DFT results

* TiZrPb2O6 (space group R3m, No. 160), Rh incorporated on the Ti sublattice: HSE06 closest rhodium–oxygen distance, charge state +4 1.85 angstrom, Rh off-site displacement, q = +4 0.18 angstrom, closest rhodium–oxygen distance, charge state +1 1.79 angstrom, Rh off-site displacement, q = +1 0.15 angstrom, closest rhodium–oxygen distance, charge state 0 1.95 angstrom, Rh off-site displacement, q = 0 0.15 angstrom